Task: estimate the HSE06 result for BeBrI (Cmmm).
Answer: calculated band gap E_g 4.97 eV